Task: estimate the r2SCAN result for PtFe3Zr8 (space group #21) (remark: doubtful: it includes the strain energy of another functional's geometry).
Answer: formation energy from the elements -0.17 eV/atom

Task: estimate the PET-OMAD-S (machine-learned potential) result for Sn3IrLa (space group #107).
Answer: formation energy from the elements -0.60 eV/atom